Computed values

gas-phase protolysis Ir(CH2CHCHCH2)Cp + HI → Ir(CH2CHCHCH2)I + CpH
functional: PW6B95-D3(BJ)//ωB97X-D3(BJ)
remark: the same calculation in ωB97M-V missed its lab check on activation energies
Δ‡H at 298 K (singlet PES, referenced to separated reactants): 94.3 kJ mol⁻¹